Compound	Symmetry	System	Method	Remark	Result
Ca2MoAgO6	C2/m, No. 12	-	MACE-MPA-0 (machine-learned potential)	without LO-TO splitting	highest optical phonon frequency at Γ 720 1/cm
Ca2HfBiO6	R3, No. 146	under uniaxial strain of +3% in the [1-100] direction	MACE-MPA-0 (machine-learned potential)	-	volume 15 A^3/atom
K2MnS2	Ibam, No. 72	under uniaxial strain of -1.5% in the [100] direction	r²SCAN	doubtful	effective mass of electrons 3.28 m₀
Ba2Sc2S5	Ima2, No. 46	-	PET-OMAD-S (machine-learned potential)	-	Hill shear modulus 21.89 GPa; modulus of elasticity (Hill average) 57.65 GPa; ν (Hill average) 0.317; longitudinal wave velocity of the polycrystalline aggregate 4.734 km/s; polycrystalline shear wave velocity 2.452 km/s; θ_D from the mean sound velocity 273.8 K